Simulation summary

r2SCAN run on Li2ZrWO6 (space group R3, #146) finished: density = 5.96 g/cm³, energy above competing phases = 48 meV/atom, cohesive energy = 6.16 eV/atom
r2SCAN+rVV10 run on As4Te3 (space group R-3m, #166) finished: volume = 25.6 Å³ per atom
r2SCAN+rVV10 run on TmAgTe2 (space group P2/m, #10) finished: energy of formation = -1.01 eV per atom
HSEsol run on RbAuSe2 (space group P4/mbm, #127) finished: calculated band gap = 1.81 eV
r2SCAN run on beta-HfMo2O8 (space group C2/c) finished: volume = 12.9 Å³ per atom
r2SCAN+rVV10 run on Cu6I5Cl (space group P3m1, #156) finished: volume = 25.0 Å³ per atom
r2SCAN run on K2SrSnI6 (space group P2_1/c, #14) finished: volume = 44.1 Å³ per atom
r2SCAN run on orthorhombic perovskite sodium trifluorozincate finished: density = 4.18 g/cm³, energy above competing phases = -14 meV/atom, cohesive energy = 3.81 eV/atom